Simulation summary

Q: What does PBE+U give for Co2ReCrO6 [R3]?
A: The largest local spin magnetic moment μ_spin is 3.080 Bohr magnetons.